Calculated properties

- one added water molecule (whole or as two hydroxyls) in amorphous In-Zn oxide (In:Zn = 5:1), at a site beside a void where it rests at charge 0 as two hydroxyls, with O bonded to Zn at 2.00 Å, In at 2.27 Å, In at 2.28 Å, and O bonded to Zn at 2.10 Å, In at 2.20 Å, In at 2.22 Å: HISS (remark: a learned potential made the glass; not checked against measurements, and a related check on crystals missed; one site in one model) energy as two hydroxyls less that as the whole molecule -1.05 eV
- cubic GaAs in F-43m, no. 216, N on As's site at the antiphase boundary on (110), after in-plane rigid-body translation from the ideal configuration, in the 0 charge state: r²SCAN (VASP) (remark: not checked against measurements; the reference site may not be converged) segregation energy (on the site nearest the fault plane, negative if bound) 0.384 eV, segregation energy (on the lowest site near the fault, negative if bound) -0.190 eV
- CCHCHCO* → CHCHC* + CO* on Ru(10-11): RPBE//rev-vdW-DF2 activation barrier from the adsorbed reactant 0.66 eV
- hydrogen-passivated (2×1) reconstruction of the germanium (001) surface, outside the reaction site, reaction Ge2H6(g) → GeH3* + GeH3* (dissociative adsorption; GeH3 goes to the Sn atom and GeH3 to the Ge atom) at the two atoms of one dimer (bare Ge and bare Sn), 2.56 nm² surface cell: r²SCAN+rVV10 zero-point correction to the activation barrier (from the adsorbed state) -0.07 eV, zero-point correction to the transition-state energy (relative to the separated reactants) -0.06 eV, zero-point correction to the adsorption energy before reaction 0.01 eV
- gaseous B(CF3)3, name: tris(trifluoromethyl)borane: ωB97M-V//ωB97X-D3(BJ) (remark: not checked against measurements; the ion is at best metastable) adiabatic ionization energy (the cation is rearranged) 10.24 eV
- initially bare β-Si3N4(10-10), after adsorbing 0.8 HF per nm², 1.32 nm² cell: HSE06//r²SCAN+rVV10 (remark: a rebuilt layer, which a real surface needn't reach) shift of the vacuum level from the unmodified surface (against the potential deep in the slab) -0.09 eV
- dissociative electron ionisation of an isolated TiF2(OH)2 molecule into TiF2(OH)⁺, neutral OH and 2 outgoing electrons: r²SCAN-D4//ωB97X-D3(BJ) (remark: not checked against measurements) thermochemical threshold energy at 0 K 13.05 eV
- amorphous InGaZnO_x (In/Ga/Zn molar ratio 1/1/2), In atom (bonded to 5 O at 2.06 to 2.17 Å), defect-free, melt-quenched sample 2: HSE06 on r²SCAN geometries (remark: such values missed their lab check, which had only other elements; a learned potential made the glass; the sign means little, as η is near 1) quadrupole coupling C_Q of ¹¹⁵In 139 MHz
- amorphous In-Ga oxide (In:Ga = 3:1), In atom (bonded to 6 O; 3.69 Å from the defect) at interstitial H (charge +1; as a hydroxyl; nearest metals In at 2.7 Å, In at 2.8 Å, In at 2.8 Å, Ga at 3.0 Å and In at 3.2 Å): HSE06 on r²SCAN geometries (remark: such values missed their lab check, which had only other elements; a learned potential made the glass; includes a lasting rearrangement of the glass) quadrupole coupling C_Q of ¹¹⁵In 154 MHz
- a free-standing (010) film of 6 cation layers cut from polar orthorhombic (Pca21) Hf0.5Zr0.5O2, polar axis c, Hf and Zr in alternate planes, with 1 HF taken up on each face per 27 Å² cell: r²SCAN+rVV10 (remark: not checked against measurements) mean bond length of OH bound to 2 cations (at the surface) 2.10 Å, mean Bader charge of OH bound to 2 cations (at the surface) -0.64 e
- amorphous SiO2 with 4.1 OH per nm², band of the C-C stretch of CH bonded to two C (mixed with the bend of CH bonded to two C; the highest in wavenumber of 4 such; 2 modes per cell) at the reacting site after the step O-H* + SiPh(OMe)3 → O-SiPh(OMe)2* + MeOH, 1.5 nm² cell: r²SCAN+rVV10 (remark: such values missed their lab check in r2SCAN+rVV10; one small patch, and a learned potential made the glass; the product may have lower forms) harmonic wavenumber of the band's lowest mode 1601 cm-1, harmonic wavenumber of the band's highest mode 1625 cm-1
- the gas-phase reaction Al(dmap)(CH3)2 → Al(CH3N(CH3)CH2CH(CH2)O)(CH3) + CH4, dmap: 1-dimethylamino-2-propoxide: r²SCAN+rVV10//PBE0-D3(BJ) (remark: not checked against measurements) reaction enthalpy at 298 K 116.0 kJ/mol
- an extra Al atom in amorphous Ni50Ta50, relaxed from the largest voids, mean over sites: PBEsol on r²SCAN geometries (remark: not checked against measurements; a learned potential made the glass) solution energy (against bulk Al) 0.00 eV, solution energy at the easiest hop's saddle (against bulk Al) 1.13 eV
- bare monoclinic HfO2(001), ordered monolayer of the alcohol C8H18O (R-OH → RO* + H*, R = octyl, H* on a surface anion), 2.53 molecules per nm², 2 per cell: optB88-vdW on rev-vdW-DF2 geometries (remark: not checked against measurements) reaction energy per molecule (from the uncoated surface and the gas, negative if favourable) -3.05 eV
- the gas-phase ion-pair formation e⁻ + C2F3 → CF2C⁺ + F⁻ + e⁻, parent molecule: trifluorovinyl radical: r²SCAN-D4//ωB97X-D3(BJ) (remark: not checked against measurements) thermochemical threshold energy at 0 K 12.21 eV
- TiN (100), bare, reaction [C4H10N]* + MoO2Cl2 → Cl* + [C4H10N]MoO2Cl* at a full inhibitor layer of butylamine (bound by BuNH2 → C4H10N* + ½ H2; 5.6 per nm²), 1.78 nm² surface unit cell, gas-phase pressure of 10 Pa: transition-state theory on optB88-vdW//r²SCAN+rVV10 (remark: not checked against measurements; from a constrained structure, not a true saddle; the top may be a constrained point on the way into the layer; with estimated vibrations) log10 of the net rate per site in s⁻¹, ignoring competing reactions (250 °C) 0.4, log10 of the net rate per site in s⁻¹, ignoring competing reactions (400 °C) 0.2, log10 of the net rate per site in s⁻¹, ignoring competing reactions (550 °C) 0.1
- cleavage of the RuO–O bond in gas-phase RuO2: PBE0-D3(BJ)//ωB97X-D3(BJ) (remark: not checked against measurements) bond dissociation energy at 0 K 4.96 eV
- clean a-InGaZnO4 slab, F atom (bonded to W, and to Ga of the surface) of intact adsorbed WF6, θ = 0.86 nm⁻²: PBEsol ΔSCF on r²SCAN+rVV10 geometries (remark: not checked against measurements; one small patch, and a learned potential made the glass; partly dissociated, with a bond stretched by over 18%; a bond of the surface opens) core-level F 1s binding-energy shift (relative to F bonded to W in gaseous WF6) -1.87 eV
- diamond cubic Si, interstitial Nb, spin-polarized, total moment 1 μB at charge state 0 and 0 μB at charge state -1: HSE06 hybrid DFT (remark: such values missed their lab check) emission width at 0 K (hole capture at charge -1) 0.11 eV
- polar orthorhombic (Pca21) HfO2 with Ce on 6.25% of the cation sites, (001) film at -2% biaxial strain, one quasi-random Hf30Ce2O64 cell: DFT (PBEsol) (remark: not checked against measurements) lattice constant a 5.142 Å, lattice constant b 4.944 Å, lattice constant c 5.143 Å
- *MoCl5 → *MoCl4 + *Cl on Mo(110) predosed with oxygen to 10.7 atoms nm⁻², surface cell area 1.12 nm²: rev-vdW-DF2 (remark: this method missed its lab check on clean surfaces' barriers; the layer rearranges into a higher form than its reference, and a lower one may exist; it may split as it lands; the layer has a lower arrangement that the search missed; further bonds break past the saddle) activation barrier from the adsorbed reactant 0.63 eV
- oxidative addition Ru(CO)4(g) + NH3(g) → RuH(NH2)(CO)4(g): transition-state theory with Eckart tunneling on PBE0-D3(BJ)//ωB97X-D3(BJ) (remark: the same calculation in ωB97M-V missed its lab check on rates; may be far slower at low pressure) log10 of the rate constant in cm³ molecule⁻¹ s⁻¹ (100 °C, high-pressure limit) -25.1, log10 of the rate constant in cm³ molecule⁻¹ s⁻¹ (200 °C, high-pressure limit) -22.7, log10 of the rate constant in cm³ molecule⁻¹ s⁻¹ (300 °C, high-pressure limit) -21.1, log10 of the rate constant in cm³ molecule⁻¹ s⁻¹ (400 °C, high-pressure limit) -19.9
- orthorhombic InPdSr in Pnma, no. 62, lattice parameters b < a < c: r2SCAN meta-GGA lattice constant a 7.635 Å, lattice constant b 4.554 Å, lattice constant c 8.593 Å
- adsorbed AsH3 on 4H-SiC(0001):OH with every surface Si site bearing one OH, undissociated, 1.02 molecules/nm²: r²SCAN+rVV10 (remark: an idealized termination) deformation energy of the surface 0.01 eV, deformation energy of the adsorbate 0.00 eV, interaction energy of the deformed adsorbate and surface -0.22 eV, nonlocal dispersion term of the adsorption energy -0.13 eV, zero-point energy change on adsorption 0.03 eV, highest harmonic wavenumber of the adsorbate 2201 cm-1
- thermal ALD of TiSi on Si-terminated TiSi(210) (axes b < c < a) from TiI4, then SiH4, then H2, doses: 10 Pa for 2 s then 100 Pa for 10 s then 100 Pa for 10 s, with 5 s purges: a mean-field microkinetic model on r²SCAN+rVV10//rev-vdW-DF2 (worse than guessing on published processes) (remark: this model missed its lab check; some by-products' volatility is assumed; no growth of TiSi; that may be false, as this functional puts deposition too far uphill) net Si growth per cycle (100 °C) 0.00 atoms/nm², net Ti growth per cycle (100 °C) 0.00 atoms/nm², net Si growth per cycle (200 °C) 0.00 atoms/nm², net Ti growth per cycle (200 °C) 0.00 atoms/nm², net Si growth per cycle (300 °C) 0.00 atoms/nm², net Ti growth per cycle (300 °C) 0.00 atoms/nm²
- amorphous ternary oxide containing indium and zinc in a mole ratio of 1 to 3, Zn atom (neighbours O at 1.90, 1.96 and 1.97 Å; nearest metal Zn at 2.73 Å; 3.1 Å from the defect) at an O vacancy holding one H (charge 0; as H on metal; the missing O was bonded to 2 In and 2 Zn; nearest metals Zn at 2.0 Å, In at 2.1 Å, In at 2.4 Å, Zn at 3.0 Å and Zn at 3.1 Å): r2SCAN meta-GGA (remark: a learned potential made the glass; this form is never the stable one in HSE06) net s spin on the atom (in its PAW sphere) 0.005 electrons, net p spin on the atom (in its PAW sphere) 0.025 electrons, net d spin on the atom (in its PAW sphere) 0.027 electrons
- solid Ti(C11H20N3)(iPr-guan)(NMe2)2 (C11H20N3 has SMILES CC(C)(C)n1ccn(C(C)(C)C)c1=[N-]), molecular crystal, P212121, Z = 4 (primitive cell): rev-vdW-DF2 mean Ti-N bond length 2.024 Å, shortest intermolecular H-H contact 2.05 Å, shortest intermolecular C-H contact 2.74 Å, shortest intermolecular C-C contact 3.37 Å
- [TaOF5]²⁻ dianion in the aqueous phase, octahedral, spin multiplicity 1: ωB97M-V/SMD//B3LYP-D4 with 12 explicit outer waters total intrinsic atomic orbital charge on the outer waters -0.36 e
- a single Hf adatom on Cu(100): RPBE (remark: the same calculation in r2SCAN+rVV10 missed its lab check on metal adatoms) adsorption energy from the free atom (negative if bound) -3.916 eV
- two-atom system of uncharged Be and Sn in free space, lowest potential curve found, separated-atom asymptote set to zero: scalar-relativistic MP2 (remark: not checked against measurements) interaction energy (0.125 Å apart) 9141.8 eV, interaction energy (0.15 Å apart) 6663.5 eV, interaction energy (0.2 Å apart) 3960.1 eV, interaction energy (0.25 Å apart) 2516.9 eV, interaction energy (0.3 Å apart) 1660.6 eV, interaction energy (0.35 Å apart) 1138.6 eV
- the aqueous equilibrium C3H4NS⁺ ⇌ C3H3NS + H⁺, ligand, in any protonation state: thiazole: r²SCAN-D4/SMD//B3LYP-D4 with no outer waters and a literature proton hydration energy (remark: the same calculation in ωB97M-V/SMD missed its lab check; the method's mean absolute error on like measurements is 3.4 log units) pKa at 25 °C -0.2
- SrTiO3–CaHfO3 perovskite superlattice with (001) orientation, 1 and 1 cation planes in turn, stress-free, space group Pc, pseudocubic axes a ≤ b: r²SCAN+rVV10 (remark: not checked against measurements; the cell is polar, so this may be a frozen ferroelectric's response; omits the quantum motion that keeps real SrTiO3 non-polar) ionic polarization from formal charges 17.9 μC/cm²